Simulation summary

Q: What does rev-vdW-DF2 give for the reaction Ru(CH2CHCHCH2)(PhEt)* → Ru(PhEt)* + CH2CHCHCH2* on Ru(0001) precovered with 1.3 PhEt per nm² (1.59 nm² cell, PhEt: ethylbenzene) (remark: the barrier may be far too high, as the path may not begin at the reactant's lowest pose; DFT didn't follow the whole path)?
A: The Ru-C bond length in the transition state (breaking bond) is 3.09 Å, the rigid-slab imaginary frequency at the first-order saddle point, given as a positive number is 58 cm^-1, the transition-state net Bader charge of the adsorbate is -0.94 e and the ZPE correction to the forward barrier is -0.07 eV.